SCAN run on ordered Ge1.5Si1.5N4 [R3, no. 146], B dopant on a Si site, site fraction 1/6 (remark: doubtful) finished: net spin magnetic moment per cell = 0.249 Bohr magnetons, largest on-site spin moment = 0.102 Bohr magnetons